Simulation summary

1. Ir(111) slab with a p(2×2) array of O adatoms in threefold fcc positions (¼ monolayer), Cl atom (bonded to Si) of intact adsorbed SiMe2Cl2, coverage 0.98 per nm²: RPBE ΔSCF on r2SCAN+rVV10 geometries (remark: its lab check passed, but had no case like this; at best metastable, as a reacted form is lower; the hole is probably overscreened in this small cell) Cl 2p3/2 binding energy (referenced to the Fermi level, calibrated to one measured line) 199.82 eV